Simulation summary

According to r²SCAN, LiNi6Si6 in P6/mmm has a Ni-3d N(EF) per eV per Ni atom of 0.26 and a Si-3p N(EF) per eV per Si atom of 0.16. According to r²SCAN+U, CaCr2(P2O7)2 in P1 has a hole mass 4° off the c-axis of 2.5 m0 and a hole mass 7° off the a-axis of 27 m0. According to r²SCAN, Rb2F3 in Cmc21 has a formation energy relative to the convex hull of 50 meV/atom, a cohesive energy Ec of 3.15 eV/atom and a D_calc of 3.81 g/cm^3. According to r²SCAN+rVV10, BaSrRhGe in R3m has a C11 of 57.9 GPa, a C12 of 34.3 GPa, a C13 of 6.3 GPa, a C33 of 34.4 GPa, a C44 of 2.3 GPa and a C14 of 1.3 GPa. At the r²SCAN level, K2RaAm2O7 in I4/mmm shows a shortest Am–O bond length of 1.95 Å, a shortest K–O bond length of 2.65 Å and a shortest Ra–O bond length of 2.99 Å. According to r²SCAN, BaSrCaWO6 in P222 has a me* of 1.10 m0. According to r²SCAN, NiRu3P8 in P2/m has a dNN(P–P) of 2.22 Å, a shortest Ni–P bond length of 2.29 Å and a shortest Ru–P bond length of 2.34 Å. According to r²SCAN+rVV10, Cs6H4S in Cmcm has a density-of-states mass of conduction electrons of 1.4 m0, an effective density of states in the conduction band at 300 K of 4e+19 cm^-3, an energy separation between the two lowest conduction bands of 0.00 eV, a mh of 9.3 m0, a m*_DOS,h of 8.2 m0 and a Nv at 300 K of 5.9e+20 cm^-3. At the r²SCAN level, CaPd5Au6 in Cmmm shows a mean atomic volume of 16.9 Å^3/atom. At the r²SCAN level, Ca2Ni2Ga in C2/c shows a mean atomic volume of 19.0 Å^3/atom. At the r²SCAN level, CuGaCl4 in P-42c shows a mean Cu Bader volume of 15.0 Å^3, a mean Ga Bader volume of 11.1 Å^3 and a mean Cl Bader volume of 30.9 Å^3. At the r²SCAN+rVV10 level, C12H8MnN10 in P-1 shows a density-of-states mass of conduction electrons of 4.5 m0, an effective density of states in the conduction band at 300 K of 2.4e+20 cm^-3, a ΔE to next CB (same spin) of 0.05 eV, a mh of 41 m0, a m*_DOS,h of 12 m0 and a Nv at 300 K of 1.1e+21 cm^-3.